| Crystal | Symmetry | Case | Functional | Remark | Result |
|---|---|---|---|---|---|
| reaction Al(dmap)Cl2* → Al(dmap)Cl* + Cl* on Al-terminated NiAl(100) | - | dmap: 1-dimethylamino-2-propoxide | r2SCAN+rVV10//rev-vdW-DF2 | the same calculation in rev-vdW-DF2 missed its lab check | activation energy (Ea) relative to the adsorbed reactant state 0.07 eV; saddle-point energy with respect to the gaseous reactant -2.78 eV |
| reaction SiBr4(g) + SiHCl3(g) → SiBr3SiCl3(g) + HBr(g) | - | - | PW6B95-D3(BJ)//ωB97X-D3(BJ) | not checked against measurements | Δ‡H at 298 K (singlet PES, referenced to separated reactants) 260.7 kJ/mol |
| reaction of MoF5 with N2H4 to form Mo(NH2NH)F4 and HF in the gas phase | - | - | ωB97M-V//ωB97X-D3(BJ) | this method missed its lab check on transition metals' reaction enthalpies | ΔH of reaction at 298 K -42.5 kJ/mol; reaction Gibbs energy ΔrG at 100 °C and 1 bar -30.5 kJ/mol; reaction Gibbs energy ΔrG at 200 °C and 1 bar -28.0 kJ/mol; reaction Gibbs energy ΔrG at 300 °C and 1 bar -25.9 kJ/mol; reaction Gibbs energy ΔrG at 400 °C and 1 bar -23.9 kJ/mol |
| Ga-P bond breaking by HCl(aq) in GaP modeled as a Ga(OH)2(H2O)-PH2 cluster | - | 3 additional explicit water molecules, 1 M preassociated etchant, incoming ligand binds to the metal first | ωB97M-V/SMD//B3LYP-D4 | this method missed its lab check; includes the metal's uptake of water; the metal may hold too few waters | ΔG of the product complex vs. separated reactants (25 °C) -46.7 kJ/mol |
| amorphous In-Ga oxide (In:Ga = 1:5) | - | Ga atom (bonded to 4 O; 3.90 Å from the defect) at an O vacancy (charge 0; the missing O was bonded to 2 In and 2 Ga; nearest metals Ga at 1.0 Å, Ga at 2.2 Å, In at 2.2 Å, In at 2.8 Å and Ga at 3.2 Å) | r²SCAN | such values missed their lab check; a learned potential made the glass; the sign means little, as η is near 1 | NQCC C_Q for Ga-71 -22.7 MHz; electric field gradient asymmetry parameter 0.92 |
| alpha-Al2O3 | #167 | Zn substituting for Al next to Ga substituting for Al, charge 0, spin 1/2, about C1 symmetry, nucleus: Al with 6 O at 1.83 to 1.98 Å, 1.88 Å from the atom with the most spin | PBEsol on HSE06 geometries | HSE06, which gave the structure, may spread the hole too far; the isotropic part lacks core polarization | ²⁷Al isotropic hyperfine coupling constant -13.3 MHz; b(²⁷Al) = (A∥ − A_iso)/2 0.81 MHz |
| O absorbed interstitially just under the Sc-terminated ScSi(010) surface | - | axes c < a < b, the most weakly bound atom of an adsorbed layer of 5.2 O atoms/nm² (3 per cell), with the others left on the surface, most stable site up to 2.15 Å deep | rev-vdW-DF2 | this method missed its lab check on pure metals | energy referenced to oxygen adsorbed on the surface 0.35 eV |
| cubic AlAs | #216 | PKA on the Al sublattice, primary knock-on atom with 4 bonds to As, initial velocity along [0.27 -0.77 1], 48° from head-on with a bonded neighbor, aimed 1.0 Å wide of the Al atom 3.9 Å ahead, 144-atom system at 0 K | r2SCAN molecular dynamics | not checked against measurements | total formation energy of the relaxed defects left by a recoil of 10.9 eV 5.43 eV; total formation energy of the relaxed defects left by a recoil of 11.9 eV 5.43 eV |
| monoclinic ZrO2 | #14 | O vacancy next to Nb substituting for Zr, charge -1, spin 1, on the O site with 4 Zr at a mean 2.21 Å, about C1 symmetry, nucleus: Zr with 6 O at 2.01 to 2.32 Å, 3.3 Å from the atom with the most spin | DD-PBE0 on HSE06 geometries | hardly checked against measurements for such a metal; the isotropic part is numerically unsure by about 3 MHz; the isotropic part lacks core polarization | isotropic ⁹¹Zr HFCC 6.91 MHz |
| fluorinated m-HfO2(-111), F areal density 18.3 × 10¹⁴ cm⁻² | - | ligand transfer F* + SiF2Cl2 → Cl* + SiF3Cl, which hands Cl to a top Hf atom (originally bonded to 5 F and 3 O), cell area 1.31 nm² | RPBE//r2SCAN+rVV10 | not checked against measurements; the starting site has a lower form; the surface is metastable, as it has a lower form | adsorption energy of the unreacted molecule (negative = exothermic) 0.49 eV; ΔE from separated reactants to adsorbed products, prior to desorption 1.29 eV; reaction energy from the separated reactants to the separated products, in the surface's lowest form found 0.09 eV |
| cubic CoSi2 | #225 | Cd substituting for Si | optB86b-vdW on r2SCAN geometries | not checked against measurements | heat of solution of cadmium (references: bulk Cd and bulk Si) 2.42 eV |
| the CsCl-type IrAl(110) / 15.8 O atoms per nm² / CsCl-type IrAl(110) junction | - | listed from the bottom up, close-packed rows parallel | r²SCAN | this method missed its lab check; an idealized interface; the parted faces rebuild; it has moments that may be an artifact; a lower structure may exist | minimum work of separation 1.57 J m⁻² |
| Si-rich hydrogenated amorphous silicon nitride (a-SiN:H, 13 at.% H, Si52N56H16 supercell) | - | reaction Si-H + NH3 → Si-NH2 + H2 of one molecule with one Si-H bond, at a representative 1.49 Å bond, Si site with 1 H, 2 N and 1 Si, departing H bonded to 1 Si | rev-vdW-DF2 on r2SCAN+rVV10 geometries | barely checked against measurements; the glass is a bond-switching model; probably about 0.2 eV too low, to judge by coupled cluster on molecules; a higher saddle may lie on the way | transition-state energy relative to the gas-phase molecule and pristine glass 1.43 eV; activation energy relative to the molecule's lowest-energy state next to the bond 0.47 eV |
| monoclinic GaAl7N8 | #8 | Se substituting for N, chemically ordered alloy, 4b position with a first shell of 3 Al and 1 Ga at a mean radius of 1.90 Å | DD-RSH-CAM | a lower state may be missing; this method missed its lab check on levels | ZPL energy for hole capture by the 0 charge state 5.52 eV; relaxation energy for hole capture in charge state 0 1.24 eV; mean phonon energy Eph for capture of a hole by the 0 charge state 73 meV; lower bound on the Huang–Rhys factor S for hole capture in charge state 0 17.1; classical activation energy for non-radiative capture of a hole by the defect with charge 0 3.68 eV; emission peak energy for radiative hole capture in charge state 0 4.27 eV |
| amorphous GaZnO_x (Ga/Zn = 5/1) | - | Ga atom (bonded to 5 O; 3.78 Å from the defect) at an O vacancy (charge +2; the missing O was bonded to 2 Ga and 1 Zn; nearest metals Ga at 1.6 Å, Ga at 2.4 Å, Zn at 2.8 Å, Ga at 3.4 Å and Ga at 3.6 Å) | LAK on r2SCAN geometries | such values missed their lab check; a learned potential made the glass | NQCC C_Q for Ga-71 -30.6 MHz |
| a-InGaZnO4 at a low density of 5.24 g/cm³ | - | Zn atom (bonded to 5 O; 3.76 Å from the defect) at an O vacancy with one H 3.1 Å away (charge -1; as H on metal; the missing O was bonded to 1 In, 2 Ga and 1 Zn; the metals nearest to the vacant site are Zn at 1.6 Å, In at 2.0 Å, Ga at 2.3 Å, In at 3.2 Å and Ga at 3.4 Å) | HSE06 on r2SCAN geometries | such values missed their lab check; a learned potential made the glass; it may ionize in a larger cell; metals trap two of the electrons, and in HSE06 such forms are almost never as stable as charge +1 | C_Q(⁶⁷Zn) -25.0 MHz |
| amorphous phase of In-Ga-Zn-O with 5:1:6 cation stoichiometry | - | O atom (bonded to 1 In and 3 Zn; 3.58 Å from the defect) at an O vacancy holding one H (charge -1; as H on metal; the missing O was bonded to 1 In, 1 Ga and 2 Zn; nearest metals Ga at 1.5 Å, Zn at 1.9 Å, In at 2.0 Å, Zn at 2.7 Å and Zn at 2.8 Å) | r²SCAN | such values missed their lab check; a learned potential made the glass; it may ionize in a larger cell; metals trap two of the electrons, and in HSE06 such forms are almost never as stable as charge +1 | ¹⁷O NMR quadrupolar coupling parameter C_Q -4.64 MHz; electric field gradient asymmetry parameter 0.29 |
| reaction of Ga(CH3O)(CH3)2 with CH3OH to form Ga(CH3O)2(CH3) and CH4 in the gas phase | - | - | ωB97M-V//ωB97X-D3(BJ) | this method missed its lab check on activation energies | Δ‡H at 298 K (singlet PES, referenced to separated reactants) 49.2 kJ/mol |
| alpha-quartz SiO2 | #154 | Mg substituting for Si next to Ge substituting for Si, charge -1, spin 1/2, about C1 symmetry, nucleus: Ge with 4 O at 1.73 to 1.74 Å, part of the defect, 1.74 Å from the atom with the most spin | HSE06 | HSE06, which gave the structure, may spread the hole too far; the isotropic part lacks core polarization | isotropic hyperfine coupling A_iso of the ⁷³Ge nucleus 17.1 MHz; anisotropic ⁷³Ge hyperfine coupling constant b (A∥ = a + 2b) -0.34 MHz |
| zinc-blende GaP | #216 | Sc substituting for Ga | DD-RSH-CAM | - | shortest Sc–P bond length, q = 0 2.47 Å; Δr(Sc) from the lattice site, q = 0 0.12 Å |
| reaction Mo(Cp)* + H* → Mo* + CpH* on Mo/N-terminated β-Mo2N(001) | - | - | harmonic transition-state theory on r2SCAN+rVV10//rev-vdW-DF2 | the same calculation in rev-vdW-DF2 missed its lab check on barriers; only an estimate, as no saddle converged | log10(k_rev/s⁻¹) at 300 °C, per site at unit coverages 7.1 |
| reaction 1/14 Mo5Si3(s) + Si2Cl6(g) → 5/14 MoSi2(s) + 3/2 SiCl4(g) | - | - | r2SCAN+rVV10//rev-vdW-DF2 | not checked against measurements | electronic reaction energy ΔEr -0.45 eV; free energy change of the reaction at 200 °C, 1 bar of each gas -0.70 eV; free energy change of the reaction at 300 °C, 1 bar of each gas -0.75 eV; free energy change of the reaction at 400 °C, 1 bar of each gas -0.79 eV |
| tetragonal rutile SnO2 | - | Ag substituting for Sn, charge 0, spin 1/2, about C2h symmetry, nucleus: Sn with 6 O at 2.05 to 2.09 Å, 3.71 Å from the atom with the most spin, mean of 2 alike | HSE06 | the isotropic part lacks core polarization | tin-119 hyperfine tensor eigenvalue with the smallest absolute value 12.0 MHz; intermediate-magnitude principal component of the tin-119 hyperfine interaction 14.9 MHz; largest-magnitude ¹¹⁹Sn A-tensor principal component 15.5 MHz |
| 3C-SiC | F-43m | Ag on Si's site, 3C polytype, charge 0, spin 3/2, about Td symmetry | PBEsol on HSE06 geometries | - | total spin-up minus spin-down population of the Ag atoms 0.44 electrons; total spin-up minus spin-down population of the C atoms 2.25 electrons; total spin-up minus spin-down population of the Si atoms 0.31 electrons |
| an extra Ga atom in amorphous Y2O3 | - | mean over cells' lowest sites | r2SCAN+rVV10 on r2SCAN geometries | not checked against measurements; a learned potential made the glass | (+/0) donor level above the valence band 3.59 eV |
| rhombohedral Bi2Se3 | R-3m | C on Se's site, on the 6c site with 3 Bi neighbours at a mean 2.85 Å | DD-RSH-CAM | spin-orbit coupling matters here, and is left out; may be too deep; a charge may not be stable; this method missed its lab check | (-/2-) double acceptor level above the valence band 0.57 eV; (-/2-) double acceptor level below the conduction band 0.18 eV |
| interstitial lithium near the interface between amorphous HfO2 and the underlying amorphous InGaZn4O7 | - | 1.6 Å into the amorphous InGaZn4O7 from interface 2, bonded to 4 O + 1 Zn at charge +1 | TASK | one site in one model; shallow levels aren't counted; includes a wider rearrangement of the stack | only stable charge state within the gap of amorphous InGaZn4O7 1 e |
| amorphous InZnO_x (In/Zn = 5/1) | - | In atom (bonded to 6 O; 2.84 Å from the defect) at an O vacancy holding two H (charge +2; as one H on metal and a hydroxyl; the missing O was bonded to 3 In; nearest metals In at 1.9 Å, In at 2.2 Å, In at 2.7 Å, In at 3.1 Å and In at 3.3 Å) | HSE06 on r2SCAN geometries | such values missed their lab check, which had only other elements; a learned potential made the glass | ¹¹⁵In quadrupolar coupling constant C_Q 214 MHz |
| RhH(PF3)4* → Rh(PF3)4* + H* on Rh(111) already carrying 5.7 × 10¹⁴ NH/cm² | - | A = 1.57 nm² | r2SCAN+rVV10//rev-vdW-DF2 | the same calculation in rev-vdW-DF2 missed its lab check on clean surfaces' barriers; an adsorbed state may be short-lived; the slab's lower magnetic state isn't used | activation energy (Ea) relative to the adsorbed reactant state 0.08 eV |
| bare Ag(111) surface | - | reaction CoCp(CO)2 → Co(C5H5)(CO)* + CO* (dissociative adsorption), surface supercell of 1.15 nm² | transition-state theory on rev-vdW-DF2//r2SCAN+rVV10 | r2SCAN+rVV10 missed its lab check on barriers | log10(rate/s⁻¹) per free site from the gas at 1 Torr, 100 °C -3.4; log10(rate/s⁻¹) per free site from the gas at 1 Torr, 200 °C -2.4; log10(rate/s⁻¹) per free site from the gas at 1 Torr, 300 °C -1.8; log10(rate/s⁻¹) per free site from the gas at 1 Torr, 400 °C -1.3; log₁₀ of the first-order rate constant for reaction from the adsorbed state, in s⁻¹, at 100 °C 2.4; log₁₀ of the first-order rate constant for reaction from the adsorbed state, in s⁻¹, at 200 °C 4.6 |
| substitutional Ni replacing one Si atom in the outermost plane of the Si-terminated C49-TiSi2(021) surface | - | axes a < c < b, Ni relaxes off the site | BEEF-vdW on rescaled rev-vdW-DF2 geometries | the same calculation in rev-vdW-DF2 missed its lab check on pure metals; the real surface would probably be partly covered by its own adatoms | substitutional incorporation energy of Ni from its ferromagnetic elemental solid, with the displaced Si placed in solid Si 0.43 eV |
| zinc blende AlN with Be on 8.33% of the cation sites and Sn on 8.33% of the cation sites | - | stress-free, one quasi-random Al40Be4Sn4N48 cell | r2SCAN+rVV10 | the same calculation in HSE06 missed its lab check | calculated bandgap energy (counting any defect levels) 3.14 eV |